Computed values

| Compound | System | Functional | Remark | Work function [eV] |
|---|---|---|---|---|
| WHfTe4 | two-dimensional crystal, +1% biaxial strain in its plane | SCAN | - | 5.26 |
| MoReTe4 | two-dimensional crystal | PBE | - | 4.40 |
| CuGeO2 | sheet, on the lattice of CuSnO2 | LDA | doubtful | 5.48 |
| MnSiS3 | two-dimensional crystal | LDA | doubtful | 4.54 |